First-principles data

1. a 4-atom Mn cluster on α-cristobalite SiO2(101) with 4.9 F per nm²: r2SCAN+rVV10 (remark: this method missed its lab check; reactions weren't searched for, so a lower one may exist) ΔE (surface-bond-breaking vs lowest-energy intact configuration) -0.77 eV
2. Cu_5 cluster on Si(100)-(2×1) with Cl on both dimer atoms, one apiece: r2SCAN+rVV10 (remark: this method missed its lab check; reactions weren't searched for, so a lower one may exist) ΔE (surface-bond-breaking vs lowest-energy intact configuration) -1.66 eV
3. a 6-atom Zn cluster on Ru(0001), with a full layer of H in fcc hollows: r2SCAN+rVV10 (remark: this method missed its lab check; reactions weren't searched for, so a lower one may exist) ΔE (surface-bond-breaking vs lowest-energy intact configuration) -0.26 eV
4. Fe5/MoS2 monolayer, freestanding, with 1 in 16 top S atoms vacant: r2SCAN+rVV10 (remark: this method missed its lab check; reactions weren't searched for, so a lower one may exist) ΔE (surface-bond-breaking vs lowest-energy intact configuration) 0.03 eV
5. 3-atom Nb cluster on the bare, p(2×2)-reconstructed Ge(100) surface with buckled dimers: r2SCAN+rVV10 (remark: this method missed its lab check; reactions weren't searched for, so a lower one may exist) ΔE (surface-bond-breaking vs lowest-energy intact configuration) 0.03 eV
6. 6-atom tantalum cluster supported on bare β-Si3N4(0001): r2SCAN+rVV10 (remark: the surface is metastable, as it has a lower form; this method missed its lab check; reactions weren't searched for, so a lower one may exist) ΔE (surface-bond-breaking vs lowest-energy intact configuration) -1.92 eV
7. 4-atom Cu cluster on θ-TaN(0001) with a full layer of NH in the sites of the next N: PBEsol (remark: an idealized termination; the same calculation in r2SCAN+rVV10 missed its lab check; reactions weren't searched for, so a lower one may exist) ΔE (surface-bond-breaking vs lowest-energy intact configuration) -0.68 eV
8. a 3-atom Mn cluster on TiN(111), with a full layer of O in the places of the next N: r2SCAN+rVV10 (remark: an idealized termination; this method missed its lab check; reactions weren't searched for, so a lower one may exist) ΔE (surface-bond-breaking vs lowest-energy intact configuration) 0.05 eV
9. a 2-atom Re cluster on Al(111): r2SCAN+rVV10 (remark: this method missed its lab check; reactions weren't searched for, so a lower one may exist) ΔE (surface-bond-breaking vs lowest-energy intact configuration) -3.19 eV